Calculated properties

Task: estimate the vdW-DF2 result for KVO2 [No. 12].
Answer: net spin moment 0.00 μB per atom

Q: What does LAK give for CoPt2Pd2 [No. 139] (at p = 15 GPa)?
A: The net spin moment is 0.67 μB per atom.

Q: What does DFT-r2SCAN give for Mn2Ni2Au [P4/mbm] (on the lattice of Ti2Ni2Au)?
A: The net spin moment is 1.83 μB per atom.

Q: What does DFT-HSE06 give for MnOs4Co2Pd [No. 139] (remark: doubtful: the cell isn't fully relaxed)?
A: The net spin moment is 1.03 μB per atom.